First-principles data

Within rev-vdW-DF2, CCHCH₂CHCCCH₂CO(a) → CH₂CCCHCH₂CHC(a) + CO(a) on the iridium (111) surface (remark: not checked against measurements) is found to have a ΔE of reaction with adsorbates at infinite separation of -0.54 eV.
SiI₂CH₃* → CH₃* + SiI₂* on Si-terminated tetragonal MoSi₂(112) was studied in rev-vdW-DF2 (remark: not checked against measurements; a pose with a barely broken bond is lower), where its ΔE of reaction with adsorbates at infinite separation equals -0.25 eV.
Within rev-vdW-DF2, the reaction CH2CHC* → CHCHC* + H* on Si-terminated C54-TiSi2(111) (remark: not checked against measurements) is found to have a ΔE of reaction with adsorbates at infinite separation of 0.00 eV.
Within rev-vdW-DF2//r2SCAN+rVV10, the reaction [C6H6N]* + TiCl4 → Cl* + [C6H6N]TiCl3 at a full inhibitor layer of aniline (bound by aniline → C6H6N* + ½ H2; 4.5 per nm²) on bare TiN(100) (1.78 nm² cell) (remark: not checked against measurements) is found to have a ΔE, separated reactants → separated products of 0.18 eV.
Within RPBE//r2SCAN+rVV10, the etch step *MoI + *I → MoI2(g) (the Mo is an adatom, and takes I from the terrace) on Mo(110) with 0.9 I/nm² on the terrace (surface unit cell of 1.12 nm²) (remark: not checked against measurements) is found to have a reaction energy to the adsorbed products, before desorption of 0.09 eV.
The etch step SF4(g) → F (on 1 Hf) + SF3 (on 2 Hf and 1 O) (SF4 breaking its S-F bond) on clean monoclinic HfO₂(-111) surface (surface unit cell of 1.31 nm²) was studied in rev-vdW-DF2//r2SCAN+rVV10 (remark: not checked against measurements), where its energy of the product relative to the separated reactants equals -2.61 eV.
Within r2SCAN+rVV10, the reaction Si-O + H2 → Si-H + H-O of one molecule with one Si-O bond in amorphous SiO2 (lowest found in a search over such bonds) (remark: this method missed its lab check on reaction energies; a learned potential made the glass) is found to have a reaction energy relative to the gas-phase molecule and the pristine glass (negative = exothermic) of 0.27 eV.
the reaction Ru(C2H4)Cl3* → RuCl3* + C2H4* on Ru(0001) was studied in optB88-vdW//rev-vdW-DF2 (remark: this method puts whole depositions too far uphill), where its ΔE of reaction with adsorbates at infinite separation equals 0.32 eV.
Within RPBE//rev-vdW-DF2, RhCl₂(ads) → RhCl(ads) + Cl(ads) on the Rh(211) surface (remark: this method puts whole depositions too far uphill) is found to have a ΔE of reaction with adsorbates at infinite separation of -0.51 eV.
Within ωB97M-V//r2SCAN+rVV10, the reaction AlMe3 → AlMe2* + Me* (AlMe3 = trimethylaluminium) at a full inhibitor layer of aniline (bound by aniline + OH* → C6H6N* + H2O; 4.5 per nm²) on a-Al₂O₃ (7.2 OH/nm²) (1.11 nm² surface unit cell) (remark: not checked against measurements; in the adsorbed product the ligand only bridges to the surface; one patch of a glass that a learned potential made; the slab has a lower form) is found to have a reaction energy from the separated reactants to the adsorbed products of 1.11 eV.
CH₃I(ads) → CH₃(ads) + I(ads) on the W(110) surface was studied in optB88-vdW//rev-vdW-DF2 (remark: not checked against measurements), where its ΔE of reaction with adsorbates at infinite separation equals -2.08 eV.
The reaction Mg-O + H2O → Mg-OH + H-O of one molecule with one Mg-O bond in CaMgSi₂O₆ (amorphous) (3 typical bonds, averaged) was studied in PBE0-D3(BJ) on r2SCAN+rVV10 geometries (remark: the same calculation in r2SCAN+rVV10 missed its lab check on reaction energies; a learned potential made the glass; the search is unsure in glasses with a metal; at some sites the attacked bond doesn't fully break), where its reaction energy relative to the gas-phase molecule and the pristine glass (negative = exothermic) equals 0.58 eV.
Within rev-vdW-DF2, the reaction cyclo[C(CC)CCHCHCH]* → cyclo[CCCHCHCH]* + C2* on Al/Ir-terminated IrAl(110) (remark: not checked against measurements) is found to have a ΔE of reaction with adsorbates at infinite separation of 0.31 eV.
Within rev-vdW-DF2//r2SCAN+rVV10, the reaction SiH4 → SiH3* + H* (opening one of the surface's Si-Si bonds) on Cl-capped silicon (100)-(2×1) surface, one Cl on each atom of the dimers (1.18 nm² surface unit cell) (remark: not checked against measurements) is found to have a reaction energy from the separated reactants to the adsorbed products of 0.55 eV.
the reaction CNH* → CN* + H* on Co/Si-terminated CoSi2(110) was studied in rev-vdW-DF2 (remark: not checked against measurements), where its ΔE of reaction with adsorbates at infinite separation equals 0.12 eV.
Within optB88-vdW//rev-vdW-DF2, CNH₂* dissociation into NH₂* and C* on Cu(111) (remark: not checked against measurements) is found to have a ΔE of reaction with adsorbates at infinite separation of 1.58 eV.
the reaction cyclo[C(CHCH)CHCHCHCH]* → cyclo[C(CHC)CHCHCHCH]* + H* on Co(0001) was studied in rev-vdW-DF2 (remark: not checked against measurements), where its ΔE of reaction with adsorbates at infinite separation equals -0.05 eV.
Within r2SCAN+rVV10, the reaction Si-O + HF → Si-F + H-O of one molecule with one Si-O bond in Si₄O₅N₂ (amorphous) (one site picked for a low-lying TS, d(Si–O) = 1.64 Å, ∠Si–O–Si = 125°, attacked Si bound to 3 O + 1 N, leaving O to 2 Si) (remark: this method missed its lab check on reaction energies; a learned potential made the glass; the attacked bond doesn't fully break) is found to have a reaction energy relative to the gas-phase molecule and the pristine glass (negative = exothermic) of -0.51 eV.
Within rev-vdW-DF2, SiClI₃(ads) → SiI₃(ads) + Cl(ads) on NiSi(111) with mixed Ni/Si termination (remark: not checked against measurements) is found to have a ΔE of reaction with adsorbates at infinite separation of -1.77 eV.
The reaction [C5H7O2]* + Mo(MeCp)(CO)2(NO) → [C5H7O2]Mo(MeCp)(CO)(NO)* + CO (Mo(MeCp)(CO)2(NO) = dicarbonyl(methylcyclopentadienyl)(nitrosyl)molybdenum) at a full inhibitor layer of acetylacetone (enol) (bound by Hacac + NH2* → C5H7O2* + NH3; 3.4 per nm²) on amorphous Si3N4 with 4.3 NH2 and 4.3 NH per nm² (1.16 nm² cell) was studied in r2SCAN+rVV10 (remark: not checked against measurements; its edge-sharing tetrahedra may be unusually reactive; one patch of a glass that a learned potential made; the slab has a lower form), where its reaction energy from the separated reactants to the adsorbed products equals 0.49 eV and its ΔE, separated reactants → separated products equals 0.64 eV.
Within rev-vdW-DF2, the reaction AlH(CH3)2Cl* + Cu* → Al(CH3)2Cl* + CuH* on Al-terminated θ-CuAl2(001) (remark: this method puts whole depositions too far uphill; an adsorbate has partly split; the surface itself rearranges) is found to have a ΔE of reaction with adsorbates at infinite separation of -0.05 eV.
Within RPBE//rev-vdW-DF2, surface decomposition of SiHCl* to SiH* + Cl* on the Si termination of NbSi₂(10-12) (remark: not checked against measurements) is found to have a ΔE of reaction with adsorbates at infinite separation of -0.33 eV.
Within HSE06-D3(BJ)//r2SCAN+rVV10 with a ωB97M-V cluster correction, the etch step (*Si)SiH3 + *Ge-H → *Si + *Ge + SiH4(g) (SiH4 leaving, with a neighbour's H; once the site has reacted with 2 H2) on dimerized Si₀.₅Ge₀.₅(100)-(2×1) with all dimer atoms singly capped by hydrogen (starting coordination of the Si site: 3 H at 1.48, 1.48, 1.49 Å + 1 Si at 2.35 Å, scissile bond 2.35 Å, A_cell = 1.22 nm²) (remark: r2SCAN+rVV10 missed its lab check on desorption; may include the relief of strain in an etched pit; one random arrangement of the alloy) is found to have a ΔE for the reaction giving separated products of 1.77 eV and a desorption energy of the gas-phase product of 0.32 eV.
Within optB88-vdW//rev-vdW-DF2, the elementary step MoO₂(NH₂)Cl* + H* → MoO₂(NH₂)* + HCl* on β-Mo₂N(001) with mixed Mo/N termination (remark: this method puts whole depositions too far uphill) is found to have a ΔE of reaction with adsorbates at infinite separation of 2.40 eV.